Compound  Space group  Case  Theory  Remark  Result
PbSb2O6-type strontium metaantimonate  -  neutral Va_Sb center, periodic cell with 27 atoms  RPBE  -  total spin moment m_s of the cell 5 μB; largest local magnetic moment (spin contribution) 0.722 μB
Mn2CrO4  C2/c  N_O center (next to 2 Cr and 2 Mn), 1-in-16 replacement  PBEsol  -  total spin moment m_s of the cell 7 μB; largest local magnetic moment (spin contribution) 4.111 μB
GeCS4  I-4  Sb_Ge center, 1-in-5 replacement  r2SCAN+D3(BJ)  -  total spin moment m_s of the cell 1 μB; largest local magnetic moment (spin contribution) 0.140 μB
RuCo3Si4  R3  Zn_Co center, 1-in-12 replacement  PBE  -  total spin moment m_s of the cell 0.000 μB; largest local magnetic moment (spin contribution) 0.000 μB
ordered InP0.75Sb0.25  P-43m  neutral Va_In center, periodic cell with 32 atoms  r2SCAN  doubtful: the moment doesn't fit the electron count, so bands are partly filled on this k-mesh  total spin moment m_s of the cell 0.592 μB; largest local magnetic moment (spin contribution) 0.048 μB
ordered In0.25Ga0.75Te  P3m1  Cl_Te center (site 2 of 4), Cl doping level: 25%  PBE+D3(BJ)  doubtful: the moment doesn't fit the electron count, so bands are partly filled on this k-mesh  total spin moment m_s of the cell 0.735 μB; largest local magnetic moment (spin contribution) 0.134 μB
BAl3P2As2  P3m1  neutral Al-on-As antisite (next to 1 Al and 3 B), 32-atom cell  r2SCAN+D3(BJ)  doubtful: the moment doesn't fit the electron count, so bands are partly filled on this k-mesh  total spin moment m_s of the cell 1.592 μB; largest local magnetic moment (spin contribution) 0.113 μB
monoclinic BVO  C2/c  Sn_Bi center, 1-in-4 replacement  WC  doubtful: the moment doesn't fit the electron count, so bands are partly filled on this k-mesh  total spin moment m_s of the cell 0.826 μB; largest local magnetic moment (spin contribution) 0.219 μB
defect chalcopyrite cadmium thioaluminate  -  Au_Cd center, 1-in-5 replacement  PBEsol  -  total spin moment m_s of the cell 1 μB; largest local magnetic moment (spin contribution) 0.238 μB
InAl2As3  P3m1  Sn_Al center (site 1 of 2), biaxially strained by -1% in the (0001) plane ({111} in cubic notation), substituted fraction 1/8  LAK  doubtful  total spin moment m_s of the cell 0.444 μB; largest local magnetic moment (spin contribution) 0.084 μB
In5Ga2P7  Cm  neutral Va_In center (site 3 of 3), periodic cell with 28 atoms  PBE+D3(BJ)  doubtful: the moment doesn't fit the electron count, so bands are partly filled on this k-mesh  total spin moment m_s of the cell 0.662 μB; largest local magnetic moment (spin contribution) 0.219 μB
Sc2GaAlN4  P3m1  neutral Va_N center (next to 4 Sc), periodic cell with 32 atoms  PBEsol  doubtful  total spin moment m_s of the cell 0.998 μB
InGa3Te2Se2  P3m1  As_Se center (site 1 of 2), As doping level: 25%  LDA  doubtful  total spin moment m_s of the cell 0.001 μB; largest local magnetic moment (spin contribution) 0.000 μB
rhombohedral graphite (carbon)  R-3m  neutral Va_C center, periodic cell with 32 atoms  LDA  doubtful  total spin moment m_s of the cell 0.000 μB
ordered Hf0.5Zr0.5O2  I4_1/a  neutral Va_Hf center, periodic cell with 24 atoms  r2SCAN  -  total spin moment m_s of the cell 4 μB; largest local magnetic moment (spin contribution) 0.669 μB
SnO2  P3121  Ga substituting for Sn, 16.7% Ga  PBEsol  -  total spin moment m_s of the cell 1 μB; largest local magnetic moment (spin contribution) 0.404 μB